Computed values

CCSD(T)//ωB97X-D3(BJ) predicts that the reaction GeH2I2(g) → GeH2I(g) + I(g) (remark: not checked against measurements) has a BDE at 0 K of 2.67 eV.

transition-state theory on HSE06-D3(BJ)//r²SCAN+rVV10 gives the reaction O-H* + MoO2Cl2 → O-MoO2Cl* + HCl at a full inhibitor layer of bis(dimethylamino)dimethylsilane (bound by SiMe2(NMe2)2 + H* → SiC4H12N* + C2H7N; 0.7 per nm²) on methylated amorphous SiO2 (a model of SiOCH), with 2.8 Si-CH3 and 1.4 OH per nm² (1.45 nm² cell, gas at 10 Pa) (remark: not checked against measurements; one patch of a glass that a learned potential made; the slab may have a lower form; with estimated vibrations) a log10 of the net rate per site in s⁻¹ at 250 °C, ignoring competing reactions of -4.7, a log10 of the net rate per site in s⁻¹ at 400 °C, ignoring competing reactions of -3.7 and a log10 of the net rate per site in s⁻¹ at 550 °C, ignoring competing reactions of -3.0.

HSE06 on r²SCAN geometries gives a Ga atom (neighbours O at 1.83, 1.85, 1.88 and 1.89 Å; nearest metal Ga at 3.02 Å; 4.37 Å from the defect) at an O vacancy holding one H (charge 0; as H on metal; the missing O was bonded to 2 Ga and 1 Zn; nearest metals Ga at 1.8 Å, Ga at 2.0 Å, Zn at 2.1 Å, Ga at 2.9 Å and Ga at 3.6 Å) in amorphous In-Ga-Zn oxide (In:Ga:Zn = 1:4:1) (remark: a learned potential made the glass; it may ionize in a larger cell; this form is never the stable one in HSE06) a spin-up minus spin-down s-electron count in the atomic PAW sphere of 0.011 electrons, an on-site p spin magnetisation within the PAW radius of 0.006 electrons and a d spin density integrated over the atom's PAW sphere of 0.001 electrons.

LAK + Boltzmann transport with a constant mean free path predicts that polarite (Pd2PbBi) (r2SCAN structure, axes b < a < c) (remark: the same calculation in r2SCAN missed its lab check) has an apparent carrier density 1/(e·abs(⟨RH⟩)) at 295 K of 6.94 ×10²² cm⁻³ and a 295 K Hall mobility per nm of MFP of 0.427 cm²/(V s).